DFT results

Pd5Ni [R32] by DFT (PBEsol) => mean density of states in a window of roughly ±0.4 eV centred on EF 1.683 states/eV per atom, spin polarisation of the electronic states near the Fermi level -38.82 %, maximum local spin moment 0.974 μ_B
Al₃CuAg₄ [P2/m, No. 10], (110) facet, film thickness 4.9 Å by DFT (r2SCAN) (remark: doubtful: the cells may differ in a second way, such as a distortion that only some of them made, so their differences needn't come from the stated change) => surface energy σ 0.8 J/m2
V3Ru [Cmcm], (001) surface, 8.4 Å film by hybrid DFT (HSE06) => work function φ 4.7 eV
Au₃Sr₂BaO₆ [C2/m, No. 12] by DFT (PBEsol) => formation enthalpy -1.4 eV per atom
Au₅InSb₂ [P2₁/m, No. 11], Pb incorporated on the In sublattice (Pb_In), site fraction 1/4 by DFT (PBEsol) => substitution energy E_sub 0.1 eV
Ni₄Zr₃Sb₂As₂ [Fmm2, No. 42], neutral Sb vacancy (V_Sb), 33-atom supercell by DFT (r2SCAN) => calculated E_LUMO − E_HOMO 0.000 eV
scheelite-type WBaO₄, Bi incorporated on the Ba sublattice (Bi_Ba), site fraction 1/4 by TASK => total magnetic moment per cell 1 μ_B, maximum local spin moment 0.489 μ_B
BiPdS [P2₁3, No. 198], neutral antisite Pd on the S sublattice (Pd_S), relative to the pure elements, supercell of 24 atoms by rMS-RPBEl (remark: doubtful: it includes the strain energy of another functional's geometry) => ΔEf 1.0 eV
Ru₃Nb₂ [I4/mmm, No. 139] by DFT (r2SCAN) => mean density of states in a window of roughly ±0.4 eV centred on EF 0.661 states/eV per atom
ZrTeS4 [C2/m] by rVV10 (remark: without LO-TO splitting) => ω_max(Γ) 303 cm^-1
Zn₂IrMg [I-4m2, No. 119], Ag incorporated on the Mg sublattice (Ag_Mg), site fraction 1/9 by DFT (r2SCAN) => mean density of states in a window of roughly ±0.4 eV centred on EF 0.355 states/eV per atom
Ni₂Pt₃Co₃ [Immm, No. 71] by DFT (r2SCAN) => mean density of states in a window of roughly ±0.2 eV centred on EF 0.888 states/eV per atom, spin polarisation of the electronic states near the Fermi level -75.22 %, maximum local spin moment 2.088 μ_B
Mn₄CrTi₃ [P4/mmm, No. 123] by DFT (r2SCAN) (remark: doubtful: the average over energy may be far from the value at the Fermi level itself, and can even change the other way) => mean density of states in a window of roughly ±0.4 eV centred on EF 0.863 states/eV per atom
TaPd3 [Pmmn], (001) surface, 4.8 Å film by MS-PBEl => calculated band gap Eg 0.0 eV
MoBaSbO₆ [P312, No. 149], (11-20) facet, film thickness 8.1 Å by r²SCAN+D3(BJ)-ATM => mean density of states in a window of roughly ±0.2 eV centred on EF 0.213 states/eV per atom
Mo₃TiS₇Se [Pm, No. 6], neutral Mo vacancy (V_Mo) (next to 4 S and 2 Se), 24-atom supercell by DFT-LDA (remark: doubtful: the cell, or its vacuum, may be too small for this result) => mean density of states in a window of roughly ±0.4 eV centred on EF 0.494 states/eV per atom
Mn13Fe3 [Amm2], Ni substituting for Fe (next to 2 Fe and 10 Mn), 1 in 6 by DFT (r2SCAN) (remark: doubtful) => mean density of states in a window of roughly ±0.4 eV centred on EF 0.738 states/eV per atom, spin polarisation of the electronic states near the Fermi level -17.59 %, total magnetic moment per cell 27.7 μ_B, maximum local spin moment 3.928 μ_B
ZnMgSeTe [R3m, No. 160], neutral Zn vacancy (V_Zn), 28-atom supercell by PBEsol0 => calculated largest energy gap near the Fermi level 1.623 eV, maximum local spin moment 0.347 μ_B
Si₁₅Cl [Cm, No. 8], dopants on mutually distant sites by WC (remark: doubtful: it includes the strain energy of another functional's geometry) => E_int of the pair (< 0 for attraction) -1.838 eV
InMoO₄ [P2₁/c, No. 14], N incorporated on the O sublattice (N_O) (site 1 of 4), site fraction 1/32 by hybrid DFT (HSE06) => substitution energy E_sub 3.3 eV
GeBiSbTe4 [Pm], sheet, 1 layer by r²SCAN+rVV10 => formation enthalpy -0.1 eV per atom
Al₅PAsSb₃ [Imm2, No. 44] by r²SCAN+D3(BJ) => electron effective mass m* 0.40 m_e
Ir₂LaGeP [P4/nmm, No. 129] by DFT (PBEsol) => calculated band gap Eg 0.0 eV
LiH₃Se₂O₆ [P1, No. 1], neutral H vacancy (V_H) (site 2 of 3), 72-atom supercell by MGGAC => total magnetic moment per cell 1.024 μ_B, maximum local spin moment 0.304 μ_B